Computed values

Cl-terminated Si0.5Ge0.5(100)-(2×1) surface with one Cl per dimer atom, etch step (*Si)2GeCl2 + Cl(g) → (*Si)GeCl3 + *Si• (Cl• breaking the Ge-Si back bond, from the Ge side; once the site has reacted with 1 Cl2), at a site where one Ge atom starts bonded to Cl at 2.14, Cl at 2.24, Si at 2.37, Si at 2.46 Å, 1.22 nm² cell | r2SCAN+rVV10 (remark: includes the strain of a crowded layer; one random arrangement of the alloy; without the halogen atom's spin-orbit coupling) | zero-point correction to the adsorption energy before reaction 0.01 eV
surface reaction Ti(CH3)2* → Ti(CH3)* + CH3* on the Si termination of TiSi(210) indexed with b < c < a | r2SCAN+rVV10//rev-vdW-DF2 (remark: the same calculation in rev-vdW-DF2 missed its lab check) | energy barrier for the surface reaction from the adsorbed initial state 1.18 eV
AlMe2Cl on the clean, unpassivated TiN(100) surface, coverage 0.86 per nm², intact | r2SCAN+rVV10 | Bader charge on the adsorbate (net, positive for electron loss) 0.01 e | Φ(with adsorbate) − Φ(without adsorbate) 0.50 eV
bare Ru(0001) surface, reaction [C5H14NSi]* + HfCpCl3 → Cl* + [C5H14NSi]Hf(C5H5)Cl2* (HfCpCl3 = trichloro(cyclopentadienyl)hafnium) at a full inhibitor layer of (dimethylamino)trimethylsilane (bound by SiMe3(NMe2) → SiC5H14N* + ½ H2; 1.9 per nm²), 1.57 nm² cell, gas at 10 Pa | transition-state theory on rev-vdW-DF2//r2SCAN+rVV10 (remark: not checked against measurements; an unconfirmed saddle; the product can fall back, so it assumes a further step that takes 1 s; with estimated vibrations) | log₁₀ of the net reaction rate per surface site (s⁻¹) at 150 °C, side reactions ignored -16.4 | log₁₀ of the net reaction rate per surface site (s⁻¹) at 250 °C, side reactions ignored -16.0 | log₁₀ of the net reaction rate per surface site (s⁻¹) at 350 °C, side reactions ignored -15.8
chlorine incorporated in place of oxygen in the amorphous Ga2O3 network, mean over sites | DD-PBE0 (remark: a learned potential made the glass; not checked against measurements) | energy of reaction of ½Cl2 with the oxygen vacancy of charge 0 to give a filled site of charge +1 (Fermi level at the bottom of the conduction band, negative if energetically favourable) 0.12 eV | energy of reaction of ½Cl2 with the oxygen vacancy of charge +2 to give a filled site of charge +1 (Fermi level at the bottom of the conduction band, negative if energetically favourable) -2.85 eV
molybdenum disilicide (MoSi2) (space group I4/mmm), hop of a host Mo atom into an adjacent Mo vacancy, 3.2 Å jump with fractional vector 0, -1, 0 | RPBE (remark: not checked against measurements) | migration energy E_m 5.93 eV
α-cristobalite SiO2(101) with 4.9 single silanols per nm², C atom (in a molecule with no bond to the surface; bonded to 3 H and Si; one of 3 alike) of intact adsorbed SiMe3(NEt2), coverage 0.61 per nm² | HSE06 ΔSCF on r2SCAN+rVV10 geometries (remark: not checked against measurements) | core-level C 1s binding-energy shift (relative to C bonded to 3 H and Si in gaseous SiMe3(NEt2)) -0.08 eV
reaction SiHN(C(CH3)(NCH3))(CH3)* → SiN(C(CH3)(NCH3))(CH3)* + H* on ScSi(010) | non-spin-polarized r2SCAN+rVV10//rev-vdW-DF2 (remark: the same calculation in rev-vdW-DF2 missed its lab check; these minima needn't be the lowest) | E_a (forward, from the last local minimum before the TS) 0.382 eV | reverse E_a from the product-side minimum next to the TS 0.668 eV
amorphous InGaZnO4, In atom (bonded to 5 O at 2.08 to 2.29 Å), defect-free, quenched sample 1 | r²SCAN (remark: such values missed their lab check, which had only other elements; a learned potential made the glass) | indium-115 quadrupolar coupling C_Q 266 MHz | electric-field-gradient (EFG) asymmetry η 0.35
non-crystalline In-Zn oxide of metal composition In:Zn = 1:3, Zn atom (bonded to 4 O; 3.93 Å from the defect) (the lower in coupling of 2 such) at an O vacancy holding one H (charge +1; as H on metal; the missing O was bonded to 1 In and 3 Zn; nearest metals Zn at 1.9 Å, Zn at 1.9 Å, Zn at 2.5 Å, In at 2.7 Å and In at 3.3 Å) | HSE06 on r2SCAN geometries (remark: such values missed their lab check; a learned potential made the glass; the structure isn't a minimum in HSE06) | ⁶⁷Zn quadrupole coupling C_Q (eQV_zz/h) -26.9 MHz
reaction Zr(N(CH3)2)4* → Zr(CH3NCH2)(N(CH3)2)3* + H* on Si-terminated ZrSi2(021) (axes c < a < b) | harmonic transition-state theory on RPBE//rev-vdW-DF2 (remark: the reactant is unbound in this method, so this means little) | log10(k_1/s⁻¹), forward step, T = 200 °C -1.0 | log10(k_1/s⁻¹), forward step, T = 300 °C 1.3 | log10(k_1/s⁻¹), forward step, T = 400 °C 3.0
the gas-phase dissociative ionization e⁻ + Mo(NtBu)F2 → Mo(NtBu)F + F⁺ + 2 e⁻ | PBE0-D3(BJ)//ωB97X-D3(BJ) (remark: not checked against measurements) | thermodynamic threshold energy at 0 K 22.64 eV
p(2×1)-O/Mo(110) (0.5 ML, threefold hollow), surface Mo atom (bonded to 2 O and 10 Mo, and to S of the adsorbate; 1.0 Å below the adsorbate-free surface's top heavy atom) beside intact adsorbed EtSH, coverage 0.89 per nm² | r2SCAN ΔSCF on r2SCAN+rVV10 geometries (remark: its lab check passed, but had no case like this; at best metastable, as a reacted form is lower) | binding energy of the Mo 3d5/2 photoemission line (zero at the Fermi level, calibrated using one measured line) 228.34 eV | E_B(Mo 3d5/2) − E_B(substrate Mo 3d5/2) 0.45 eV | initial-state part of BE(Mo 3d5/2) − BE(substrate Mo 3d5/2) 0.52 eV | final-state contribution to the Mo 3d5/2 core-level shift relative to the substrate peak -0.07 eV
bare Cu2O(111) surface, reaction Cu(CH3COO)* + H* (on O) → Cu vacancy holding 1 H + Cu(CH3COO)(g) at a top Cu atom (originally bonded to 1 O), 1.24 nm² cell | RPBE//r2SCAN+rVV10 (remark: not checked against measurements; a state may be metastable; another spin state is close in energy; its electronic state is in doubt) | E_des(etch product) 2.37 eV
bare W(110) surface, reaction HfCp(OMe)3 → Hf(C5H5)(OMe)2* + OMe* (HfCp(OMe)3 = (cyclopentadienyl)trimethoxohafnium) at a full inhibitor layer of bis(dimethylamino)dimethylsilane (bound by SiMe2(NMe2)2 → SiC4H12N* + C2H6N*; 1.3 per nm²), 1.48 nm² cell, gas at 10 Pa | transition-state theory on rev-vdW-DF2//r2SCAN+rVV10 (remark: not checked against measurements; a spectator ligand has slipped on or left its metal; an unconfirmed saddle; the inhibitors move aside, over an unknown barrier; the product can fall back, so it assumes a further step that takes 1 s; with estimated vibrations) | log₁₀ of the net reaction rate per surface site (s⁻¹) at 150 °C, side reactions ignored -34.9 | log₁₀ of the net reaction rate per surface site (s⁻¹) at 250 °C, side reactions ignored -31.9 | log₁₀ of the net reaction rate per surface site (s⁻¹) at 350 °C, side reactions ignored -29.8
β-Si3N4 (space group P63/m), vacancy of Si next to interstitial O, charge -3, spin 1/2, about Cs symmetry, nucleus: N with 2 Si at 1.61 to 1.62 Å, 2.71 Å from the atom with the most spin, mean of 2 alike | HSE | smallest-magnitude principal value of the ¹⁴N hyperfine tensor 0.97 MHz | ¹⁴N A-tensor eigenvalue of intermediate magnitude 0.99 MHz | largest-magnitude principal component of the nitrogen-14 hyperfine interaction 3.80 MHz | part of the ¹⁴N hyperfine constant a_iso due to core-electron spin polarization -0.69 MHz
CHCHCC adsorbed on the Mo/N-terminated (001) surface of β-Mo2N | RPBE//rev-vdW-DF2 (remark: the same calculation in rev-vdW-DF2 missed its lab check) | ΔE_form (ref. CH4(g) and H2(g)) 5.65 eV
gaseous Bi(NH2)⁺, doublet, cation of: amidobismuth | ωB97X-D3(BJ) | harmonic vibrational frequency of mode 1 of 6 (ascending order) 584 cm^-1 | harmonic vibrational frequency of mode 2 of 6 (ascending order) 698 cm^-1 | harmonic vibrational frequency of mode 3 of 6 (ascending order) 725 cm^-1 | harmonic vibrational frequency of mode 4 of 6 (ascending order) 1566 cm^-1 | harmonic vibrational frequency of mode 5 of 6 (ascending order) 3543 cm^-1 | harmonic vibrational frequency of mode 6 of 6 (ascending order) 3651 cm^-1
ZrO2 (Pca2₁) doped with Ce at 25% of the cation sublattice, stress-free, one quasi-random Zr24Ce8O64 cell | HSE06 on r2SCAN+rVV10 geometries (remark: not checked against measurements; the polar phase is strongly distorted) | computed bandgap energy (counting any defect levels) 3.76 eV
an isolated pair of neutral Ar and Ba atoms, lowest electronic state found, spin-unrestricted | scalar-relativistic r2SCAN | spin-squared expectation value ⟨S²⟩ at 3.25 Å 0.00 | spin-squared expectation value ⟨S²⟩ at 3.5 Å 0.00 | spin-squared expectation value ⟨S²⟩ at 3.75 Å 0.00 | spin-squared expectation value ⟨S²⟩ at 4 Å 0.16
O vacancy near the interface of an amorphous HfO2 layer on a WSe2 monolayer, 2.0 Å into the amorphous HfO2 from interface 1, total charge 0, reaction: the O vacancy + H2 → 2 H on its cations | RPBE (remark: one path at one site in one model; the start was held apart, and is no minimum; the H2 is bound to the site; not checked against measurements) | initial-state energy relative to the isolated neutral site and gas-phase H2 0.29 eV
gaseous GaCl(NEtMe), name: chloro(ethylmethylamido)gallium | CCSD(T)//ωB97X-D3(BJ) (remark: not checked against measurements; the ion is at best metastable) | adiabatic ionization energy (AIE) 6.94 eV
Ga–As oxidation by Br2(aq) in GaAs modeled as the GaCl2(H2O)-AsH2 cluster, 3 further explicit waters, etchant at 1 mol/L, multistep oxidation | ωB97M-V/SMD//B3LYP-D4 (remark: this method missed its lab check; includes the metal's uptake of water; the metal may hold too few waters) | ΔG of the reactant complex vs. separated reactants (25 °C) 7.3 kJ/mol | Gibbs energy of the first transition state relative to the separated reactants (As-Br forms and Br-Br breaks, 25 °C) 9.4 kJ/mol | Gibbs energy of the first intermediate relative to the separated reactants (with the bond whole and no new group other than water on the metal after the oxidant has split, 25 °C) -117.1 kJ/mol | Gibbs energy of the second transition state relative to the separated reactants (As-O forms, As-Br breaks and H transfer, 25 °C) -9.5 kJ/mol | Gibbs energy of the second intermediate relative to the separated reactants (with the bond whole and no new group other than water on the metal after the oxidant has split, 25 °C) -122.3 kJ/mol | Gibbs energy of the third intermediate relative to the separated reactants (with the bond whole and no new group other than water on the metal after the oxidant has split, 25 °C) -126.6 kJ/mol
MgPt5P (space group P4/mmm), r2SCAN structure | GGA-PBEsol | ballistic conductance per unit area across the (001) plane 0.474 ×10¹⁵ S/m² | ballistic conductance per unit area across the (100) plane 0.485 ×10¹⁵ S/m² | ballistic conductance per unit area across the (110) plane 0.495 ×10¹⁵ S/m² | ballistic conductance per unit area across the (101) plane 0.496 ×10¹⁵ S/m² | ballistic conductance per unit area across the (111) plane 0.502 ×10¹⁵ S/m²
B-covered Ir(111) surface (atomic B adlayer), 1.03 nm² cell | optB88-vdW//rev-vdW-DF2 | mean reaction energy per adsorbate for forming the adlayer from BH3(g) and H2(g), at 1.0 nm⁻² -1.31 eV | mean reaction energy per adsorbate for forming the adlayer from BH3(g) and H2(g), at 3.9 nm⁻² -1.20 eV | mean reaction energy per adsorbate for forming the adlayer from BH3(g) and H2(g), at 7.8 nm⁻² -1.11 eV | mean reaction energy per adsorbate for forming the adlayer from BH3(g) and H2(g), at 9.7 nm⁻² -1.09 eV | mean reaction energy per adsorbate for forming the adlayer from BH3(g) and H2(g), at 11.6 nm⁻² -1.11 eV | mean reaction energy per adsorbate for forming the adlayer from BH3(g) and H2(g), at 23.3 nm⁻² -0.99 eV
Al interstitial in a-LaAlO3, charge +3, mean over cells | r²SCAN (remark: a learned potential made the glass) | atoms-in-molecules charge of Al at the migration TS 2.55 e | total spin moment at the transition state (TS) of the hop 0 Bohr magnetons | distance from Al to its nearest atom at the transition state of migration 1.75 Å | deformation energy of the glass at the diffusion transition state 9.13 eV
AlN(0001) with 3/4 ML NH2 and 1/4 ML NH3 on the top-layer Al atoms, reaction RuCpEt(CO)2 → Ru(C5H5)Et(CO)* + CO (RuCpEt(CO)2 = dicarbonyl(cyclopentadienyl)(ethyl)ruthenium), 1.00 nm² cell, gas at 10 Pa | transition-state theory on HSE06-D3(BJ)//r2SCAN+rVV10 (remark: r2SCAN+rVV10 missed its lab check on sticking probabilities; a lower path may exist; the polar slab has an unscreened field) | Arrhenius activation energy of the surface reaction starting from the adsorbed state at 250 °C 2.14 eV | log10 of the forward rate constant from the adsorbed state (s⁻¹) at 250 °C -6.8 | decadic logarithm of the reverse reaction rate constant, k in s⁻¹, at 250 °C 6.8 | log10 of the reaction probability per surface collision at 250 °C -19.3
gas-phase reaction [MoI5]2 → 2 MoI5 | a collision-limit estimate on PBE0-D3(BJ) (remark: not checked against measurements; a ground state's spin is unsure) | log10 of an upper bound on the high-pressure rate constant in s⁻¹ at 200 °C 12.4
a shorted capacitor of tetragonal (P4mm) KNbO3 (001) between VN(001) electrodes, 17 cation planes thick, ending in NbO2, rock-salt VN strained to fit the film, abrupt single-domain model, planes counted from the interface that the polarization points away from | r2SCAN+rVV10 (remark: not checked against measurements) | mean net Bader charge on the cations of cation layer 7 2.84 e | mean net Bader charge on the cations of cation layer 8 0.83 e | mean net Bader charge on the cations of cation layer 9 2.84 e | mean net Bader charge on the cations of cation layer 10 0.83 e | mean net Bader charge on the cations of cation layer 11 2.84 e | mean net Bader charge on the cations of cation layer 12 0.83 e
reactant adduct of the vapor-phase abstraction step RuF5 + H → RuF4 + HF, quintet | r2SCAN-D4//ωB97X-D3(BJ) (ωB97X-V for some structures) (remark: not checked against measurements) | H_rel (298 K, separated reactants as zero) -49.0 kJ/mol
the aqueous cleavage of the Si-Sb bond of SiH2(OH)-SbH2 (a cluster model of antimony-doped silicon) by HF, 3 further explicit waters, etchant at 1 mol/L, associative path | ωB97M-V/C-PCM//B3LYP-D4 (remark: this method missed its lab check; in ωB97M-V/SMD it lies below a neighboring minimum, so is no barrier from that side) | ΔG(isolated reactants → transition state 2) for cleavage of the Si–Sb bond at 25 °C 43.4 kJ/mol | G(TS3, H transfer) − G(isolated reactants) at 25 °C 25.7 kJ/mol
pristine Mo(110) compared with an amorphous Si3N4 surface carrying 4.3 NH2 and 4.3 NH groups per nm², initial uptake of MoCl5 after the inhibitor tris(dimethylamino)(methyl)silane (100 Pa; a full layer wherever it stays), precursor at 10 Pa | transition-state theory on optB88-vdW//r2SCAN+rVV10 (no better than guessing on published processes) (remark: r2SCAN+rVV10 missed its lab check on sticking probabilities; first steps on ideal surfaces, not a film's selectivity; one patch of a glass that a learned potential made; the limits are for a further step that takes 1 s or no time; the slab has a lower form; this approach missed its lab check on selectivity; uptake on Mo(110) may be too high; uptake on Si3N4 may be too high) | lower limit of log_10[R_uptake(Mo(110))/R_uptake(Si3N4)] at 400 °C -1.9 | upper bound for the uptake rate on Mo(110) relative to that on Si3N4, as log10, at 400 °C 0.0